First-principles data

[HSE06 hybrid DFT] ordered Sn0.5Ge0.25Si0.25 in C2, uniaxially strained by -1.2% along [100]: calculated minimum direct energy gap = 0.625 eV, strain energy = 1.310 meV atom⁻¹, uniaxial stress (+ tensile, − compressive) = -1.275 GPa
[DFT (PBEsol)] Mg2Zn2S3Te in Amm2, uniaxially strained by -1.2% along [010] (remark: doubtful): average electronic part of the relative permittivity = 5.730, static refractive index n(0) averaged over directions = 2.394
[HSE06 hybrid DFT] Cs2Sn2Br3Cl2I in Amm2: atomic volume = 40.6 Å³ per atom
[DFT (PBEsol)] Co2ZnSn in Fm-3m: net magnetization = 0.09 μ_B/atom